DFT results

CH7P7O4 (space group Pc), +2% biaxial strain in the (100) plane, other dimensions held by r2SCAN+D3(BJ)-ATM -> me* 2.50 m₀
SrO2 (space group C2/c), +0.75% shear strain between [010] and [001] by MS-B86bl (remark: doubtful: the differences between the cells may be largely numerical noise or rounding) -> me* 1.03 m₀
Tl₂H₄AsPO₈ (space group C2, no. 5) by PBEsol -> me* 2.14 m₀
C₁₄H₁₂F₄Br₂N₂ (space group P2₁/c, no. 14) by rVV10 (remark: doubtful: two programs disagree under rVV10) -> me* 2.93 m₀
Ga5P2As2Sb (space group C2) by PBEsol -> me* 0.05 m₀
CH3F (space group P21/c) by LDA -> me* 1.05 m₀
C₁₄H₂₂CuN₄ (space group P1̄, no. 2), at 1 GPa by rVV10 (remark: doubtful: the cell isn't fully relaxed) -> me* 4.17 m₀
C₆H₅BrN₂ (space group P1̄, no. 2) by HISS (remark: doubtful) -> me* 6.68 m₀
BaB₂PbO₆ (space group R3̄, no. 148) by LDA -> me* 0.86 m₀
C₃ClN (space group P2₁/m, no. 11), at 3 GPa by rev-vdW-DF2 -> me* 0.90 m₀
BeHg₃Se₃Te (space group Amm2, no. 38) by HSE06 -> me* 0.06 m₀
alpha-quartz SiO2 (space group P3221), +4.5% shear strain between [0001] and [11-20] by GLLB-SC (remark: doubtful: the differences between the cells may be largely numerical noise or rounding) -> me* 0.55 m₀; vs measured: SiO2 (amorphous): electron mass = 0.5 m_e (film, tunnelling effective mass, thermally grown thin oxide, Fowler-Nordheim tunnelling)